ωB97M-V/SMD//B3LYP-D4 with no outer waters gives the aqueous equilibrium [Ce(H2O)9]⁴⁺ + C6H5O7³⁻ ⇌ [Ce(C6H5O7)(H2O)5]⁺ + 4 H2O (ligand, in any protonation state: citrate) (remark: this method missed its lab check; the method's mean absolute error on like measurements is 9.3 log units) a decadic logarithm of the complexation constant at 25 °C of 42.7 and a standard Gibbs free energy of reaction at 25 °C of -243.6 kJ/mol. r²SCAN+rVV10 predicts that the reaction La-O-H* + ZnEt2 → La-O-ZnEt* + C2H6 (next cycle's ligand exchange; following O-H* + LaCp3 → O-La(C5H5)2* + CpH and then O-La(C5H5)2* + H2O → O-La(C5H5)(OH)* + CpH and then O-La(C5H5)(OH)* + H2O → O-La(OH)2* + CpH; the grafted La is bonded to two O and two OH of the surface) on α-cristobalite SiO2(101) with 4.9 single silanols per nm² (1.63 nm² cell) (remark: not checked against measurements; the starting surface has a lower form) has an energy of reaction ΔEr (reactants and products both separated) of -2.36 eV, an energy change on going from infinitely separated reactants to surface-bound products, before any desorb of -2.64 eV and an E_des of the gas-phase product of 0.28 eV.